Calculated properties

third transition state in the aqueous cleavage of the Ge-Ge bond of GeH2-Ge on an edge of a ten-atom cage cut from germanium and capped with H, as on a (100) face (a cluster model of germanium) by F⁻, 3 further explicit waters, etchant at 1 mol/L, direct path with no adduct; at this point: Ge-F breaks and H transfer by ωB97M-V/SMD//B3LYP-D4 → IAO partial charge of the central Ge 0.70 e, IAO atomic charge on the departing Ge atom -0.17 e
transition state 2 in the aqueous-phase scission of the Ge-Ge bond of GeH2(GeH3)-GeH3, a cluster model of Ge, by the OH⁻ anion, 2 further explicit waters, etchant at 1 mol/L, direct path with no adduct; at this point: H transfer by ωB97M-V/SMD//B3LYP-D4 → IAO partial charge of the central Ge 0.67 e, IAO atomic charge on the departing Ge atom -0.04 e